DFT results

1. Bi2STe2, sheet: GGA-PBE enthalpy of mixing from the two-dimensional end members Bi2Te3 and Bi2S3 of the same structure type 30.63 meV/atom
2. ordered Bi2Te1.5S1.5, sheet: r²SCAN (remark: doubtful: it includes the strain energy of another functional's geometry) enthalpy of mixing from the two-dimensional end members Bi2Te3 and Bi2S3 of the same structure type 43.77 meV/atom
3. Bi4Te5S, sheet: r²SCAN (remark: doubtful: it includes the strain energy of another functional's geometry) enthalpy of mixing from the two-dimensional end members Bi2Te3 and Bi2S3 of the same structure type 19.88 meV/atom
4. ordered Bi2Te0.5S2.5, sheet: GGA-PBEsol enthalpy of mixing from the two-dimensional end members Bi2Te3 and Bi2S3 of the same structure type 54.87 meV/atom